We ran HLE16 on InAl4PSb4 (R3m) (remark: doubtful: the gap is so narrow that the bands may be inverted) and found that its electron effective mass is 0.09 m0.

When SnS2 (Fd-3m) is calculated with DFT-LDA, the electron effective mass is 0.42 m0.

When Mg2TaN3 (C2/c) is calculated with HSE, the electron effective mass is 0.57 m0.

When beta-GaS (P6_3/mmc) is calculated with HSE06+D3, the electron effective mass is 0.49 m0.

We ran revTPSS on Ca2SiO4 (P2_1/m) and found that its electron effective mass is 0.50 m0.

We ran r2SCAN+D3(BJ) on IF5 (Cmc2_1) (remark: doubtful) and found that its electron effective mass is 1.31 m0.

When Sc6WO12 (R-3) (+2.4% equibiaxial strain in (0001), other strain components zero) is calculated with r²SCAN (remark: doubtful), the electron effective mass is 4.93 m0.

When Ag3AlGa2S6 (P31c) (uniaxial [11-20] strain of +2.4%) is calculated with GGA-PBEsol, the electron effective mass is 0.34 m0.